DFT results

- PdNb2Se6 (C2/m, monoclinic), lattice parameters set to PdNb2S6 values: r2SCAN+rVV10 lowest optical phonon at the zone centre (negative if imaginary) 73.78 cm⁻¹
- η-AuSn4 (Ccce, orthorhombic), ε_biax = +0.8% in the (001) plane: MACE-MPA-0 (machine-learned potential) lowest optical phonon at the zone centre (negative if imaginary) 17.21 cm⁻¹
- GeN3Cl (P2_1/m, monoclinic): GGA-PBEsol lowest optical phonon at the zone centre (negative if imaginary) 37.17 cm⁻¹, mean electronic relative permittivity 4.458, long-wavelength refractive index (mean over directions) 2.111
- InAlN2 (R-3m, rhombohedral), P = 12 GPa: r²SCAN lowest optical phonon at the zone centre (negative if imaginary) 211.0 cm⁻¹, lattice thermal conductivity across the c axis at 300 K 22.05 W/(m K)
- Ti6GaSi (Pm-3): GGA-PBEsol lowest optical phonon at the zone centre (negative if imaginary) 157.5 cm⁻¹
- NiAgIn4 (P4/mmm, tetragonal): HSE06 lowest optical phonon at the zone centre (negative if imaginary) 70.62 cm⁻¹
- CaH2CdO2Cl2 (P3m1): GGA-PBEsol lowest optical phonon at the zone centre (negative if imaginary) 43.95 cm⁻¹, mean electronic relative permittivity 3.375, long-wavelength refractive index (mean over directions) 1.837, birefringence (extraordinary less ordinary index) -0.055
- NbV3C4 (Pmm2, orthorhombic): HSE06 lowest optical phonon at the zone centre (negative if imaginary) 130.1 cm⁻¹
- CuZnAs (P6_3mc, hexagonal), ε_biax = +0.8% in the (11-20) plane: r²SCAN lowest optical phonon at the zone centre (negative if imaginary) 37.36 cm⁻¹
- Cs2AgCl (Cmcm, orthorhombic): r²SCAN lowest optical phonon at the zone centre (negative if imaginary) 16.23 cm⁻¹
- ZnV2O6 (C2, monoclinic): GGA-PBEsol lowest optical phonon at the zone centre (negative if imaginary) 54.55 cm⁻¹, long-wavelength refractive index (mean over directions) 2.147
- Be2SnSiAs4 (I-4), +1.6% biaxial strain in the (110) plane, other dimensions held: HISS lowest optical phonon at the zone centre (negative if imaginary) 109.4 cm⁻¹
- TiNbCu3Al (Amm2): GGA-PBEsol lowest optical phonon at the zone centre (negative if imaginary) 76.45 cm⁻¹
- Ag4Cd (Immm, orthorhombic): r²SCAN lowest optical phonon at the zone centre (negative if imaginary) 52.21 cm⁻¹
- ScNiF6 (R-3, rhombohedral), P = 3 GPa: PET-OMat-S (machine-learned potential) lowest optical phonon at the zone centre (negative if imaginary) 143.8 cm⁻¹
- Ag2CuIn (P4/mmm, tetragonal): PET-OMat-S (machine-learned potential) lowest optical phonon at the zone centre (negative if imaginary) 67.29 cm⁻¹